compound	space group	system	functional	closest Cl-Ta contact [Å]	closest Cl-N contact [Å]	off-centre distance of chlorine from the closest ideal tantalum site (vacated) [Å]
Ta2N	P-31m, trigonal	Cl bound to the Ta vacancy, Cl with 5 Ta and 4 N neighbors	r2SCAN meta-GGA	2.40	2.53	1.00